Calculations on Cl2 F4 Ir1 Rb2 (No. 12) with DFT-r2SCAN yield a Rb 4p electron count per atom (filled states) of 6.0, an occupied Rb 4p band center relative to the valence band maximum of -9.49 eV, an Ir 5d electron count per atom (filled states) of 6.6, an occupied Ir 5d band center relative to the valence band maximum of -3.19 eV, a Cl 3p electron count per atom (filled states) of 5.5 and an occupied Cl 3p band center relative to the valence band maximum of -2.56 eV.
With DFT-r2SCAN, we obtain for Dion–Jacobson CsLaTa<sub>2</sub>O<sub>7</sub> a computed E<sub>g</sub>^dir (with SOC) of 2.96 eV.